{"compound": "ScNi", "space_group": "Pm-3m", "method": "r2SCAN meta-GGA", "mean energy of a set of vacancies [eV]": 1.32}
{"compound": "scandium iridium silicide (Sc3Ir2Si3)", "space_group": "No. 63", "method": "r2SCAN meta-GGA", "mean energy of a set of vacancies [eV]": 1.93}
{"compound": "Pd4 Pt5 Sc5 Sn4 Zn1", "space_group": "No. 82", "method": "r2SCAN meta-GGA", "mean energy of a set of vacancies [eV]": 0.82}
{"compound": "intermetallic Ta2IrAl3", "space_group": "No. 123", "method": "r2SCAN meta-GGA", "mean energy of a set of vacancies [eV]": 1.79}
{"compound": "intermetallic WMnIr2", "space_group": "No. 123", "method": "r2SCAN meta-GGA", "mean energy of a set of vacancies [eV]": 2.41}
{"compound": "lanthanum yttrium ruthenium silicide (LaYRu4Si4)", "space_group": "No. 65", "method": "r2SCAN meta-GGA", "mean energy of a set of vacancies [eV]": 2.98}
{"compound": "Nb3Fe3Si2", "space_group": "R-3m", "method": "r2SCAN meta-GGA", "mean energy of a set of vacancies [eV]": 2.01}
{"compound": "intermetallic CaGa", "space_group": "No. 62", "method": "r2SCAN meta-GGA", "mean energy of a set of vacancies [eV]": 1.46}
{"compound": "intermetallic HoAl2", "space_group": "No. 227", "method": "r2SCAN meta-GGA", "mean energy of a set of vacancies [eV]": 1.81}
{"compound": "titanium nickel silicide (TiNi6Si)", "space_group": "No. 225", "method": "r2SCAN meta-GGA", "mean energy of a set of vacancies [eV]": 1.61}
{"compound": "LiAgZn14", "space_group": "Amm2", "method": "r2SCAN meta-GGA", "mean energy of a set of vacancies [eV]": 0.10}
{"compound": "intermetallic NbCoAl", "space_group": "No. 62", "method": "r2SCAN meta-GGA", "mean energy of a set of vacancies [eV]": 2.52}
{"compound": "ordered ThGe0.125Si0.875", "space_group": "No. 8", "method": "r2SCAN meta-GGA", "mean energy of a set of vacancies [eV]": 2.01}
{"compound": "zirconium nickel silicide (Zr3NiSi3)", "space_group": "No. 63", "method": "r2SCAN meta-GGA", "mean energy of a set of vacancies [eV]": 2.47}
{"compound": "Sc2Rh3Al9", "space_group": "C2/c", "method": "r2SCAN meta-GGA", "mean energy of a set of vacancies [eV]": 2.18}
{"compound": "titanium aluminum silicide (Ti5Al4Si)", "space_group": "No. 83", "method": "r2SCAN meta-GGA", "mean energy of a set of vacancies [eV]": 1.78}
{"compound": "intermetallic Sc2Os3Al", "space_group": "No. 194", "method": "r2SCAN meta-GGA", "mean energy of a set of vacancies [eV]": 2.10}
{"compound": "orthorhombic palladium monosilicide", "method": "r2SCAN meta-GGA", "mean energy of a set of vacancies [eV]": 0.86}
{"compound": "intermetallic ScVRu2", "space_group": "No. 225", "method": "r2SCAN meta-GGA", "mean energy of a set of vacancies [eV]": 2.12}
{"compound": "Al5 Mg1 Nb2 Sc1 Zr1", "space_group": "No. 166", "method": "r2SCAN meta-GGA", "mean energy of a set of vacancies [eV]": 1.88}
{"compound": "hafnium germanide (HfGe)", "space_group": "No. 225", "method": "r2SCAN meta-GGA", "mean energy of a set of vacancies [eV]": 2.88}
{"compound": "Ba15 K1 Li8 Sc8 Si16", "space_group": "No. 1", "method": "r2SCAN+rVV10", "mean energy of a set of vacancies [eV]": 1.54}
{"compound": "rhenium germanide (ReGe2)", "space_group": "No. 139", "method": "r2SCAN meta-GGA", "mean energy of a set of vacancies [eV]": -2.20}
{"compound": "intermetallic Y3PdSn3", "space_group": "No. 12", "method": "r2SCAN meta-GGA", "mean energy of a set of vacancies [eV]": 1.66}
{"compound": "yttrium zirconium germanide (YZrGe2)", "space_group": "No. 11", "method": "r2SCAN meta-GGA", "mean energy of a set of vacancies [eV]": 1.94}
{"compound": "nickel silicide (Ni8Si)", "space_group": "No. 139", "method": "r2SCAN meta-GGA", "mean energy of a set of vacancies [eV]": 1.36}
{"compound": "intermetallic Zr5ZnSn3", "space_group": "No. 63", "method": "r2SCAN meta-GGA", "mean energy of a set of vacancies [eV]": 1.15}
{"compound": "intermetallic ErPt", "space_group": "No. 194", "method": "DFT (PBEsol)", "mean energy of a set of vacancies [eV]": 2.10}
{"compound": "zirconium copper germanide (ZrCuGe)", "space_group": "No. 62", "method": "r2SCAN meta-GGA", "mean energy of a set of vacancies [eV]": 1.77}
{"compound": "scandium zirconium germanide (ScZrGe2)", "space_group": "No. 63", "method": "r2SCAN meta-GGA", "mean energy of a set of vacancies [eV]": 2.19}
{"compound": "Ta2FeOsAl2", "space_group": "Cmcm", "method": "r2SCAN meta-GGA", "mean energy of a set of vacancies [eV]": 2.54}
{"compound": "ScRu2", "space_group": "Fd-3m", "method": "r2SCAN meta-GGA", "mean energy of a set of vacancies [eV]": 2.15}